{"compound": "Ni₃Co₂Si₁₀", "space_group": "Immm", "method": "SevenNet-l3i5 (machine-learned potential)", "min. optical phonon freq. at Γ (imag. as negative) [cm^-1]": 71.59}
{"compound": "Ti₂PbSrO₆", "space_group": "I4mm", "system": "[001] axis strained uniaxially by -1.5%", "method": "PBEsol", "computed lowest direct bandgap [eV]": 2.036}
{"compound": "Al₂Co₆NbHfTa₂", "space_group": "P3m1", "method": "PBE", "DOS near EF (about ±0.4 eV) [states/eV per atom]": 1.196}
{"compound": "Al₁₁RhTa₄", "space_group": "C222", "method": "LDA", "average volume per atom [Å3/atom]": 15.2}
{"compound": "AgAs₂", "space_group": "Pa3̄", "method": "PBE", "ΔHf [eV/atom]": 0.19}
{"compound": "NiPO₃", "space_group": "C2/m", "method": "PBE", "maximum atom-resolved spin moment [μB]": 1.668}
{"compound": "WC-type NbN", "space_group": "P-6m2", "system": "+1.5% biaxial strain in the (0001) plane", "method": "SevenNet-0 (machine-learned potential)", "min. optical phonon freq. at Γ (imag. as negative) [cm^-1]": 475.3}
{"compound": "SrBaNBr", "space_group": "R3m", "method": "PET-MAD-S 1.6 (machine-learned potential)", "ΔHf [eV/atom]": -1.56}
{"compound": "NiCrCa₂O₆", "space_group": "P4/mmm", "method": "PBEsol", "remark": "doubtful", "maximum atom-resolved spin moment [μB]": 0.736}
{"compound": "PtRbCsI₆", "space_group": "F4̄3m", "system": "biaxial ε∥ = -0.8%, (111) plane", "method": "PBEsol", "average volume per atom [Å3/atom]": 38.7}
{"compound": "IrRu₂HfO₈", "space_group": "Pmmm", "method": "MACE-MPA-0 (machine-learned potential)", "ΔHf [eV/atom]": -1.64}
{"compound": "ordered Ta₀.₅Nb₀.₅Al₃", "space_group": "C2/m", "method": "PBEsol", "DOS near EF (about ±0.2 eV) [states/eV per atom]": 0.140}